InGaZnO4 quenched into the amorphous state at 270 K ps⁻¹, Ga atom (bonded to 4 O; 3.04 Å from the defect) at interstitial H (charge -1; as H on metal; nearest metals Zn at 1.7 Å, In at 1.9 Å, Zn at 2.6 Å, Ga at 2.8 Å and Ga at 3.0 Å) | LAK on r2SCAN geometries (remark: such values missed their lab check; a learned potential made the glass; usually not the lowest form at this charge) | ⁷¹Ga quadrupolar coupling constant C_Q 13.2 MHz